Simulation summary

CuZnTe2 (P3m1) was studied in DFT (PBEsol), where its calculated E$_{gap}$ equals 0.0 eV.